Compound & System & Method & Remark & Thermochemical onset at 0 K [eV] \\
\hline
the gas-phase dissociative ionization e⁻ + AlFCl → AlCl⁺ + F + 2 e⁻ & - & B2GP-PLYP-D3(BJ)//ωB97X-D3(BJ) & not checked against measurements & 13.77 \\
dissociative electron attachment to gas-phase WF5(SH) yielding F⁻ and WF4(SH) & - & PBE0-D3(BJ)//ωB97X-D3(BJ) & not checked against measurements & 0.88 \\
the gas-phase dissociative ionization e⁻ + SbMe2(NCO) → SbMe(NCO) + CH3⁺ + 2 e⁻ & - & B2GP-PLYP-D3(BJ)//ωB97X-D3(BJ) & not checked against measurements & 12.24 \\
dissociative electron attachment to gas-phase HfCl2Br2 yielding Cl⁻ and HfClBr2 & - & CCSD(T)//ωB97X-D3(BJ) & not checked against measurements & 1.67 \\
the gas-phase ion-pair formation e⁻ + Sn(tBu)(NMe2) → Sn(NMe2)⁻ + tBu⁺ + e⁻ & - & ωB97M-V//ωB97X-D3(BJ) & not checked against measurements & 7.90 \\
dissociative ionization of gas-phase CHF2CF2 by electron impact to give C2F4⁺ + H + 2e⁻ & parent molecule: 1,1,2,2-tetrafluoroethyl radical & B2GP-PLYP-D3(BJ)//ωB97X-D3(BJ) & not checked against measurements & 12.00 \\
gas-phase dissociative electron attachment e⁻ + Al(SiMe3)Cl → AlCl + SiMe3⁻ & - & PBE0-D3(BJ)//ωB97X-D3(BJ) & not checked against measurements & 0.50 \\
the gas-phase ion-pair formation e⁻ + SnF(NH2)2 → Sn(NH2)2⁺ + F⁻ + e⁻ & - & ωB97M-V//ωB97X-D3(BJ) & not checked against measurements & 8.29 \\
gas-phase dissociative ionization e⁻ + triaz → CH3CHNNNCH(CH3)2 + CH3⁺ + 2 e⁻ & parent molecule: the neutral radical of the 1,3-diisopropyltriazenido ligand & PBE0-D3(BJ)//ωB97X-D3(BJ) & not checked against measurements & 11.38 \\
NH3⁺ + HfCl4 + 2e⁻ fragmentation channel of gas-phase HfCl4(NH3) under electron impact & - & CCSD(T)//ωB97X-D3(BJ) & not checked against measurements & 11.11 \\
gas-phase dissociative electron attachment e⁻ + In(dmae) → In + dmae⁻ & dmae: 2-dimethylaminoethoxo & PBE0-D3(BJ)//ωB97X-D3(BJ) & not checked against measurements & 2.02 \\
NbF5⁻ formation from gaseous NbF5(OH2) by electron-induced dipolar dissociation with loss of H2O⁺ & - & PBE0-D3(BJ)//ωB97X-D3(BJ) & not checked against measurements & 11.33 \\
the gas-phase ion-pair formation e⁻ + AlBr3(OMe2) → AlBr2(OMe2)⁺ + Br⁻ + e⁻ & - & B2GP-PLYP-D3(BJ)//ωB97X-D3(BJ) & not checked against measurements & 7.07 \\
electron-induced heterolytic cleavage SiBrI3 → SiI3⁺ + Br⁻ in the gas phase & - & ωB97M-V//ωB97X-D3(BJ) & not checked against measurements & 7.55 \\
the gas-phase dissociative ionization e⁻ + InMe2(StBu) → InMe(StBu) + CH3⁺ + 2 e⁻ & - & r2SCAN-D4//ωB97X-D3(BJ) & not checked against measurements & 12.51 \\
dissociative ionization of gas-phase MoSF3 by electron impact to give MoSF2⁺ + F + 2e⁻ & - & ωB97M-V//ωB97X-D3(BJ) & not checked against measurements & 13.59 \\
dissociative electron attachment to gas-phase Si(SiH3)Cl yielding Si(SiH3)⁻ + Cl & - & CCSD(T)//ωB97X-D3(BJ) & not checked against measurements & 2.51 \\
SiH3⁻ formation from Si(SiH3)Cl3 by gas-phase DEA with loss of neutral SiCl3 & - & CCSD(T)//ωB97X-D3(BJ) & not checked against measurements & 1.95 \\
gas-phase dissociative electron attachment e⁻ + ZrCpMe3 → ZrCpMe2⁻ + CH3 & - & PBE0-D3(BJ)//ωB97X-D3(BJ) & not checked against measurements; a ground state's spin is unsure & 2.76 \\
e + Ru(CO)4(N2) → N2 + Ru(CO)4+ + 2e (dissociative ionization, gas phase) & - & ωB97M-V//ωB97X-D3(BJ) & not checked against measurements; far from the other functionals & 7.44 \\
the gas-phase dissociative ionization e⁻ + SnCl(NH2)3 → Sn(NH2)3 + Cl⁺ + 2 e⁻ & - & ωB97M-V//ωB97X-D3(BJ) & not checked against measurements & 16.93 \\
the gas-phase dissociative ionization e⁻ + SeO(OH) → SeO + OH⁺ + 2 e⁻ & - & ωB97M-V//ωB97X-D3(BJ) & not checked against measurements & 15.55 \\
gas-phase dissociative electron attachment e⁻ + Ge(OH)(dmap) → Ge(OH)⁻ + dmap & dmap: 1-dimethylamino-2-propoxo & ωB97M-V//ωB97X-D3(BJ) & not checked against measurements & 3.91 \\
gas-phase dissociative ionization e⁻ + SeHPh → SeH + Ph⁺ + 2 e⁻ & - & CCSD(T)//ωB97X-D3(BJ) & not checked against measurements & 11.41 \\
the gas-phase ion-pair formation e⁻ + SnH(OH)3 → Sn(OH)3⁺ + H⁻ + e⁻ & - & ωB97M-V//ωB97X-D3(BJ) & not checked against measurements & 10.34 \\
gas-phase dissociative electron attachment e⁻ + V(NMe2) → V + NMe2⁻ & - & B2GP-PLYP-D3(BJ)//ωB97X-D3(BJ) & not checked against measurements; a ground state's spin is unsure & 2.34 \\
CF3⁻ formation from GeH2(CF3) by gas-phase DEA with loss of neutral GeH2 & - & PBE0-D3(BJ)//ωB97X-D3(BJ) & not checked against measurements & 0.57 \\
gas-phase dissociative ionization e⁻ + TaCl4(OMe) → TaCl4 + OCH3⁺ (rearranged) + 2 e⁻ & - & B2GP-PLYP-D3(BJ)//ωB97X-D3(BJ) & not checked against measurements & 11.43 \\
gas-phase dissociative ionization e⁻ + AsCl2(NEtMe) → AsCl2 + NEtMe⁺ (rearranged) + 2 e⁻ & - & ωB97M-V//ωB97X-D3(BJ) & not checked against measurements & 7.72 \\
the gas-phase dissociative electron attachment e⁻ + InBr3 → InBr2 + Br⁻ & - & B2GP-PLYP-D3(BJ)//ωB97X-D3(BJ) & not checked against measurements & -0.12 \\
gas-phase dissociative ionization e⁻ + In(NMe3) → In + NMe3⁺ + 2 e⁻ & - & ωB97M-V//ωB97X-D3(BJ) & not checked against measurements & 8.06 \\
gas-phase dissociative electron attachment e⁻ + InMe(OAc) → InMe + OAc⁻ & - & CCSD(T)//ωB97X-D3(BJ) & not checked against measurements & -0.32 \\